Simulation summary

Task: estimate the r2SCAN meta-GGA result for Y4Ni2Zn3 in P2/m.
Answer: unscreened plasma energy of free electrons 3.56 eV, least unscreened plasma energy over polarisations 2.83 eV, lowest plasmon 13.17 eV, plasmonic quality −ε1/ε2 at 633 nm 0.20, sunlight absorbed by an opaque piece 40 % and daylight through a 10 nm film 30 %

Q: What does r2SCAN meta-GGA give for ScNiGa in C2/m?
A: The unscreened plasma energy of free electrons is 4.41 eV, the least unscreened plasma energy over polarisations is 3.51 eV, the lowest plasmon is 14.35 eV, the plasmonic quality −ε1/ε2 at 633 nm is 0.15, the sunlight absorbed by an opaque piece is 40 % and the daylight through a 10 nm film is 26 %.

Q: What does r2SCAN meta-GGA give for BaInSn in P-6m2?
A: The unscreened plasma energy of free electrons is 3.80 eV, the least unscreened plasma energy over polarisations is 2.48 eV, the lowest plasmon is 10.32 eV, the interband onset is 0.58 eV, the sunlight absorbed by an opaque piece is 54 % and the daylight through a 10 nm film is 32 %.

Task: estimate the r2SCAN meta-GGA result for ZrZn2Si in P4/mmm.
Answer: unscreened plasma energy of free electrons 5.98 eV, least unscreened plasma energy over polarisations 5.35 eV, lowest plasmon 16.17 eV, sunlight absorbed by an opaque piece 43 %, daylight through a 10 nm film 22 % and width of hyperbolic range 0.00 eV